With HSE06, we obtain for the (001) surface of NbNi4P2 in P42/mnm (7.0 Å film) (remark: doubtful: it includes the strain energy of another functional's geometry) a surface energy of 2.19 J/m².